Calculations on a neutral carbon vacancy (site 5 of 6) in WNb₂Si₃C₆ (P3m1, #156) (48-atom cell, chemical potentials of the pure elements) with r2SCAN yield a defect formation energy of 1.01 eV.